First-principles data

## rutile SnO$_2$, rhenium at the tin position, most stable configuration of each charge state
r2SCAN results
remark: the supercell may bias an open shell's anisotropy; not checked against measurements
lowest of the three principal elastic dipole components, charge +2, Fermi level pinned to the VBM (positive = lattice dilation): -9.5 eV
middle principal elastic dipole moment at charge +2, Fermi level at VBM (sign convention: positive expands the crystal): -3.9 eV
elastic dipole tensor, max. principal value (q = +2, E$_F$ at VBM, > 0 for expansion): -3.5 eV

## amorphous In-Ga-Zn oxide (In:Ga:Zn = 1:4:1), O atom (of a hydroxyl; neighbours Ga at 1.87 Å (which has 4 O), In at 2.37 Å (6 O); H at 0.970 Å; 0.97 Å from the defect) at interstitial H (charge -1; as a hydroxyl; nearest metals Ga at 2.4 Å, In at 2.7 Å, Ga at 3.0 Å, Ga at 3.3 Å and Ga at 3.4 Å)
r2SCAN results
remark: such values missed their lab check; a learned potential made the glass; metals trap two of the electrons, and in HSE06 such forms are almost never as stable as charge +1; includes a lasting rearrangement of the glass; the sign means little, as η is near 1
electric quadrupole coupling constant C_Q of the O-17 nucleus: -6.35 MHz
electric field gradient asymmetry parameter: 0.99

## α-cristobalite SiO2(101) with 4.9 single silanols per nm², band of the C-C stretch of CH bonded to two C and Hf (the lower in wavenumber of 2 such; one mode per cell) at the reacting site before the step O-Hf(C5H5)(OH)2* + H2O → O-Hf(OH)3* + CpH (earlier: HfCp(NMe2)3 binds at O-H and loses NMe2 as HNMe2, then H2O replaces the grafted group's NMe2 with OH, releasing HNMe2 (twice)), 1.6 nm² cell
PBEsol results
remark: not checked against measurements
per-cell infrared absorption intensity for light polarized normal to the surface: 0.6 km/mol

## CH$_3$NC(CH$_3$)NCH$_2$* → CH$_3$NC(CH$_3$)NCH* + H* on Co/Si-terminated CoSi$_2$(110)
harmonic transition-state theory on rev-vdW-DF2 results
remark: this method missed its lab check on barriers
log10 of the forward rate coefficient in s⁻¹ at 200 °C: 5.1
log10 of the forward rate coefficient in s⁻¹ at 300 °C: 6.5
log10 of the forward rate coefficient in s⁻¹ at 400 °C: 7.5
300 °C reverse rate constant per site at unit coverages, log10(k/s⁻¹): 10.3
log10 of the reactive sticking probability at 300 °C: 0.0

## monoclinic HfO$_2$, complex of indium at the hafnium position and nitrogen at the oxygen position, charge +1, spin 1/2, on the O site with 3 Hf at a mean 2.08 Å, about C1 symmetry, nucleus: O with 3 Hf at 2.07 to 2.16 Å, 2.59 Å from the atom with the most spin
r2SCAN on HSE06 geometries results
remark: in a test radical the isotropic part was over 25% off the all-electron value
isotropic part of the ¹⁷O hyperfine tensor: -9.04 MHz
anisotropic part b of the ¹⁷O hyperfine interaction (A∥ = a$_{iso}$ + 2b): -6.24 MHz

## Co_3/Si$_{0.5}$Ge$_{0.5}$(100)-p(2×2), bare, buckled dimers, lowest-energy isomer located, incl. any surface reaction
r2SCAN+rVV10 results
remark: an atom lies within the surface; it reacts with the surface, and a lower structure may well be missing
r$_{min}$(Co-Co) within the cluster: 2.70 Å
d$_{min}$ to surface Ge: 2.19 Å
Bader net charge on the supported cluster (positive = electron-deficient): -0.81 e
Σm_Hirshfeld over the cluster atoms (spin only): 2.5 μ_B
E$_{adh}$ (vs. isolated cluster at its as-adsorbed geometry, positive if bound): 9.72 eV

## Y$_2$Si$_2$O$_7$ in the amorphous state, one He atom, at one cell's bottleneck, in a ring of 2 Y, 2 Si and 4 O atoms, centred 1.42 Å from the nearest atom of the undisturbed glass, closest contact He to O 2.04 Å
r2SCAN+rVV10 results
remark: a learned potential made the glass; bonds of the glass change
hop distance over the barrier: 4.0 Å
greatest start-to-end displacement of an atom of the glass matrix in the activated hop: 0.8 Å
E$_m$ of that single hop from its higher-energy site (coarser settings): 0.81 eV
ΔE‡ for that one hop from the deeper to the shallower site (coarser settings): 1.01 eV

## scandium and tungsten co-doped o-HfO$_2$ (Pbcn), dopant contents 12.5% Sc and 6.25% W of cation sites, stress-free, Hf$_{26}$Sc$_4$W$_2$O$_{64}$ SQS supercell, one configuration
LDA results
remark: not checked against measurements
shortest pseudocubic lattice parameter: 4.855 Å
intermediate edge length of the pseudocubic cell: 5.140 Å
longest pseudocubic lattice constant: 5.645 Å

## amorphous multicomponent oxide with In, Ga and Zn cations in a mole ratio of 2:3:1, O atom (neighbours Ga at 1.89 Å (which has 5 O), Zn at 2.12 Å (5 O), In at 2.24 Å (6 O), In at 2.33 Å (6 O)), defect-free quenched configuration #3, spectral broadening 1 eV, measured ZnO peak used as the energy calibration standard
r2SCAN with half a core hole results
remark: such values missed their lab check; a learned potential made the glass
O K-edge absorption threshold (taken at a cross-section of 0.25 Mb): 531.77 eV
centre of gravity of the oxygen K-edge X-ray absorption spectrum over 528–548 eV: 538.63 eV
O K-edge XAS peak position (1st of 2 peaks): 533.3 eV
E$_{peak}$ (O K-edge XAS, 2nd of 2 peaks): 538.6 eV

## pristine p(2×2)-reconstructed Ge(100) with buckled dimers, S atom (bonded to H and C, and to Ge of the surface) of intact adsorbed MeSH, surface concentration Γ = 0.78 nm⁻²
HSE06 ΔSCF on r2SCAN+rVV10 geometries results
remark: not checked against measurements; less sure, as electrons probably drifted into a level that the hole pulls down
core-level S 2p3/2 binding-energy shift (relative to S bonded to H and C in gaseous MeSH): -0.39 eV

## In-vacancy defect near the Al$_2$O$_3$–In$_{0.5}$Ga$_{0.5}$As(001) (cation-terminated) interface, site bound to 2 As and 3 O in In$_{0.5}$Ga$_{0.5}$As, 0.3 Å from interface 2, where its lower cation-terminated (001) face meets Al$_2$O$_3$
HSE06 results
remark: one site in one model; one charge is only metastable; the defect moves or rebonds away from this site; includes a wider rearrangement of the stack; not converged with the cell's size; this method missed its lab check
(+2/+1) charge transition level above the VBM of In$_{0.5}$Ga$_{0.5}$As: -0.66 eV
E$_{CBM}$(In$_{0.5}$Ga$_{0.5}$As) − ε(+2/+1): 1.18 eV
(+2/+1) charge transition level above the a-Al$_2$O$_3$ VBM: 1.27 eV
trap depth below the conduction band of amorphous Al$_2$O$_3$, +2/+1 transition: 4.17 eV
(+1/0) charge transition level above the VBM of In$_{0.5}$Ga$_{0.5}$As: 0.82 eV
E$_{CBM}$(In$_{0.5}$Ga$_{0.5}$As) − ε(+1/0): -0.30 eV

## the reaction Ru(C6H6)(chd)* → Ru(cyclo[CCHCHCHCHCH])(chd)* + H* on Ru(10-15) precovered with 1.2 chd per nm², 1.69 nm² cell, chd: 1,3-cyclohexadiene
r2SCAN+rVV10//rev-vdW-DF2 results
remark: the same calculation in rev-vdW-DF2 missed its lab check on clean surfaces' barriers
transition-state energy referenced to the vapor-phase reactant: -3.05 eV
TS energy shift, covered minus clean surface, gas-referenced: 1.39 eV

## gaseous Ta(CH3CH2O)(CH3)3Cl
ωB97X-D3(BJ) results
net dipole moment: 4.62 D

## IrO$_2$ (P4$_2$/mnm), lanthanum at the iridium position, chemical-potential range limited by precipitation of the pure elements or by vacancies forming spontaneously, without other compounds as competing phases
PBEsol on r2SCAN geometries results
remark: not checked against measurements
heat of solution of bulk lanthanum at the Ir-rich limit: -3.68 eV
heat of solution of bulk lanthanum at the O-rich limit: -6.33 eV

## gas-phase ligand exchange Mo((CH3)3CN)2Cl2 + AlH3 → MoH((CH3)3CN)2Cl + AlH2Cl
r2SCAN-D4//ωB97X-D3(BJ) results
remark: not checked against measurements
enthalpy of reaction at 298 K: -33.5 kJ/mol

## C at the Σ3 (112)[1-10] symmetric tilt grain boundary (coherent twin) in bcc W, interstitial, 1.36 solute atoms per nm²
LAK + Landauer transport results
remark: the same calculation in r2SCAN missed its lab check on pure metals' clean boundaries; may not be converged
additional specific resistance due to the solute: 0.030 fΩ m²
specific resistance: 1.13 fΩ m²
average probability of electron reflection: 45.3 %
Landauer–Büttiker conductance per unit area: 0.3997 ×10¹⁵ S/m²